First-principles data

compound; symmetry; case; functional; 600 K Seebeck coefficient when doped to 1e+18 carriers per cubic centimeter [μV K⁻¹]; 600 K Seebeck coefficient when doped to 1e+19 carriers per cubic centimeter [μV K⁻¹]; 600 K Seebeck coefficient when doped to 1e+20 carriers per cubic centimeter [μV K⁻¹]; 600 K Seebeck coefficient when doped to 1e+21 carriers per cubic centimeter [μV K⁻¹]
ThNiSn; F-43m; hole carriers; HSE06 + SOC; -5; 114; 156; 83